| Formula | Symmetry | System | Method | Remark | Result |
|---|---|---|---|---|---|
| NbPtSi | Pnma | - | r2SCAN | - | formation energy per atom -0.86 eV/atom |
| TaIr | Pmma | Mn substituting for Ta (site 2 of 2), 1 in 12 | PET-OMat-S (machine-learned potential) | - | ΔE_sub 0.52 eV |
| SrZn2In | R3m | (11-20)-oriented surface, 8.8 Å film | r2SCAN+SOC | - | surface formation energy 0.75 J/m² |
| L12 TaRh3 | - | Al-on-Rh substitution, 3.7% Al | r2SCAN | - | a-axis lattice constant 3.867 Å; average distance from the impurity site to the 12 nearest atoms 2.743 Å; relative variation of the volume per atom 0.219 % |
| Au3Ag2CuIn2 | Cm | - | r2SCAN | - | DOS near E_F (about ±0.2 eV) 0.280 states/eV per atom |
| ordered MoSe0.5Te1.5 | C2/m | free-standing 2D crystal, 1 layer | vdW-DF-C09 | - | calculated energy gap 1.19 eV |
| MnP-type RhGe | - | (0 0 1)-oriented surface, 9.7 Å film | PBEsol | - | work function Φ 4.61 eV |
| Ni3P | - | film, in (001) orientation,, about 10 Å thick, with Cu for the outermost Ni | HISS | - | DOS near E_F (about ±0.2 eV) 0.240 states/eV per atom |
| BaPtIn3 | P4/nmm | (1 0 0)-oriented surface, 4.8 Å film | vdW-DF3-opt1 | doubtful | DOS near E_F (about ±0.2 eV) 0.590 states/eV per atom |
| Sc3InN4 | Cmmm | Y substituting for Sc (site 3 of 3), 1 in 12 | r2SCAN+D3(BJ)-ATM | - | ΔE_sub 0.70 eV |
| SrMn2F6 | P-31m | (10-11)-oriented surface, 10.5 Å film | r2SCAN | - | magnetic moment 1.11 Bohr magnetons per atom |
| Na3LiMn2Br4Cl4 | Pm | - | HLE16 | - | maximum atom-resolved spin moment 4.659 μ_B |